Simulation summary

Y2P4O13 in C222_1, orthorhombic
functional: r²SCAN
remark: signs depend on the cell's orientation
Pockels tensor component r63: 0.05 pm/V
Pockels tensor component r41: -0.01 pm/V
Pockels tensor component r52: 0.00 pm/V

Sn2IF3 in C222_1, orthorhombic
functional: r²SCAN
remark: signs depend on the cell's orientation
Pockels tensor component r41: -2.96 pm/V
Pockels tensor component r52: -0.85 pm/V
Pockels tensor component r63: 0.03 pm/V